Computed values

We ran GFN1-xTB (tight binding) on TaMo$_3$S$_8$ (Imm2) (uniaxially strained by -0.5% along [001]) and found that its DOS within ~0.4 eV of E$_F$ is 0.296 states/eV per atom, its strain energy is 0.206 meV atom⁻¹ and its uniaxial stress (tension positive) is -0.736 GPa. When ZrWN$_2$ (P$\bar{6}$) ((10$\bar{1}$0) in-plane biaxial strain of -1.5%) is calculated with LAK, the DOS within ~0.4 eV of E$_F$ is 0.141 states/eV per atom, the strain energy is 10.10 meV atom⁻¹ and the average of the two in-plane principal stresses (tension taken as positive) is -8.619 GPa. We ran PBE+D3(BJ) on Sn$_3$Ge$_8$C (Pm) and found that its DOS within ~0.4 eV of E$_F$ is 0.141 states/eV per atom. When V$_2$TaMoS$_8$ (P$\bar{6}$m2) ((0001) in-plane biaxial strain of +2.25%) is calculated with PBE+D3(BJ), the DOS within ~0.4 eV of E$_F$ is 0.408 states/eV per atom, the DOS spin polarization near E$_F$ is -22.02 %, the maximum local spin moment is 0.806 μB, the strain energy is 12.73 meV atom⁻¹ and the average of the two in-plane principal stresses (tension taken as positive) is 5.152 GPa.